Within r²SCAN+rVV10, Cu/Cu(111), single adatom at a B-type step with alternating Cu and Co edge atoms (remark: this method missed its lab check on metal adatoms; the added element's arrangement is assumed) is found to have an E<sub>ads</sub>(step foot) relative to the gas-phase atom (negative = exothermic) of -3.960 eV.
HfI4 adsorbed on bare RuO2(110) (coverage 0.85 per nm², intact) was studied in rev-vdW-DF2 (remark: at best metastable, as a reacted form is lower in r2SCAN+rVV10), where its d<sub>min</sub>(Hf_ads-O_surf) equals 2.07 Å.